## bare Mo(110), tetrakis(dimethylamido)hafnium adsorbed on a full inhibitor layer of butylphosphonic acid (bound by BuPO3H2 → PC4H10O3* + ½ H2; 5.9 per nm²), 1.54 nm² cell
rev-vdW-DF2//r2SCAN+rVV10 results
remark: not checked against measurements
energy of molecular adsorption, with negative values meaning bound: -0.48 eV

## peroxide-type STH defect (q = +2) in a-InGaZnO (In/Ga/Zn = 2/1/3), on atoms within a few Å of an O site at the top of the valence band, originally bonded to Zn at 1.88 Å, Zn at 1.91 Å, Zn at 1.93 Å, Zn at 1.99 Å, Fermi level at the conduction band minimum, against the perfect film
HISS results
remark: a learned potential made the glass; not checked against measurements, and a related check on crystals missed; one site in one model
defect formation energy E^f[X^q] for q = +2: 3.63 eV